Ru2P2Se (space group C2/m) by r2SCAN+rVV10 -> theoretical density 7.35 g cm⁻³, decomposition energy ΔEd (compound minus competing phases) 310 meV per atom, cohesive energy Ec 5.01 eV atom⁻¹, DOS(EF) 0.34 per eV per atom
BiVO4 (space group C2/c) by G0W0 with spin-orbit coupling -> theoretical energy band gap 3.21 eV